Hf2TiVO8 in No. 8, under uniaxial strain of -2.25% in the [001] direction
functional: LDA+U
largest spin moment on one atom: 1.027 μB

Sr2TiSnO6 in No. 87
functional: r2SCAN+rVV10
volume: 12 Å³/atom

K5AgSe3 in No. 189
functional: PBEsol
remark: doubtful: the cell is unstable against strain in DFT
elastic constant C11: 27.87 GPa
elastic constant C12: 24.32 GPa
elastic constant C13: 0.14 GPa
elastic constant C33: 23.64 GPa
elastic constant C44: -6.75 GPa

Ti2CGe MAX phase in No. 194, under uniaxial strain of -0.75% in the [0001] direction
functional: PBEsol
volume: 13 Å³/atom

NaGdCu2F8 in No. 97
functional: PBE+U
formation energy: -2.9 eV/atom

GeSi2 in No. 156, under uniaxial strain of -2% in the [0001] direction
functional: GW (G0W0@PBE)
calculated band gap: 0.7 eV

AgNiTaO4 in P4322
functional: r2SCAN
magnetic moment: 0.0 μB/atom

Ni6MoSi6 in P6/mmm
functional: GFN1-xTB (tight binding)
volume: 14 Å³/atom